Computed values

Within HSE06+SOC, electrons as charge carriers in 2H-AgGaO$_2$ is found to have a thermoelectric power at 600 K and a carrier density of 1e+18 cm⁻³ of -461 μV K⁻¹, a thermoelectric power at 600 K and a carrier density of 1e+19 cm⁻³ of -267 μV K⁻¹ and a thermoelectric power at 600 K and a carrier density of 1e+20 cm⁻³ of -103 μV K⁻¹. Within r2SCAN+SOC, positive charge carriers (holes) in ZnGeN$_2$ (I$\bar{4}$2d) is found to have a thermoelectric power at 600 K and a carrier density of 1e+18 cm⁻³ of 699 μV K⁻¹, a thermoelectric power at 600 K and a carrier density of 1e+19 cm⁻³ of 502 μV K⁻¹, a thermoelectric power at 600 K and a carrier density of 1e+20 cm⁻³ of 314 μV K⁻¹ and a thermoelectric power at 600 K and a carrier density of 1e+21 cm⁻³ of 157 μV K⁻¹. Positive charge carriers (holes) in YCu$_2$ScO$_2$Se$_2$ (P4mm) was studied in HSE06+SOC, where its thermoelectric power at 600 K and a carrier density of 1e+18 cm⁻³ equals 706 μV K⁻¹, its thermoelectric power at 600 K and a carrier density of 1e+19 cm⁻³ equals 509 μV K⁻¹, its thermoelectric power at 600 K and a carrier density of 1e+20 cm⁻³ equals 317 μV K⁻¹ and its thermoelectric power at 600 K and a carrier density of 1e+21 cm⁻³ equals 148 μV K⁻¹. Within r2SCAN+SOC, electrons as charge carriers in Sr$_3$Ca$_2$Si$_2$N$_6$ (C2/c) is found to have a thermoelectric power at 600 K and a carrier density of 1e+18 cm⁻³ of -486 μV K⁻¹, a thermoelectric power at 600 K and a carrier density of 1e+19 cm⁻³ of -291 μV K⁻¹ and a thermoelectric power at 600 K and a carrier density of 1e+20 cm⁻³ of -120 μV K⁻¹. Electrons as charge carriers in Sr$_2$SnSeS$_3$ (Ama2) was studied in HSE06+SOC, where its thermoelectric power at 600 K and a carrier density of 1e+18 cm⁻³ equals -492 μV K⁻¹, its thermoelectric power at 600 K and a carrier density of 1e+19 cm⁻³ equals -299 μV K⁻¹, its thermoelectric power at 600 K and a carrier density of 1e+20 cm⁻³ equals -141 μV K⁻¹ and its thermoelectric power at 600 K and a carrier density of 1e+21 cm⁻³ equals -62 μV K⁻¹. Within r2SCAN+SOC, electrons as charge carriers in Y$_2$MgSe$_4$ (Fd$\bar{3}$m) is found to have a thermoelectric power at 600 K and a carrier density of 1e+18 cm⁻³ of -466 μV K⁻¹, a thermoelectric power at 600 K and a carrier density of 1e+19 cm⁻³ of -272 μV K⁻¹ and a thermoelectric power at 600 K and a carrier density of 1e+20 cm⁻³ of -109 μV K⁻¹. Positive charge carriers (holes) in NaNbO$_2$ (P6$_3$/mmc) was studied in r2SCAN+SOC, where its thermoelectric power at 600 K and a carrier density of 1e+18 cm⁻³ equals 551 μV K⁻¹, its thermoelectric power at 600 K and a carrier density of 1e+19 cm⁻³ equals 354 μV K⁻¹, its thermoelectric power at 600 K and a carrier density of 1e+20 cm⁻³ equals 171 μV K⁻¹ and its thermoelectric power at 600 K and a carrier density of 1e+21 cm⁻³ equals 56 μV K⁻¹. Positive charge carriers (holes) in Zr$_3$O$_3$N$_2$ (Cm) was studied in r2SCAN+SOC, where its thermoelectric power at 600 K and a carrier density of 1e+18 cm⁻³ equals 766 μV K⁻¹, its thermoelectric power at 600 K and a carrier density of 1e+19 cm⁻³ equals 568 μV K⁻¹, its thermoelectric power at 600 K and a carrier density of 1e+20 cm⁻³ equals 370 μV K⁻¹ and its thermoelectric power at 600 K and a carrier density of 1e+21 cm⁻³ equals 171 μV K⁻¹.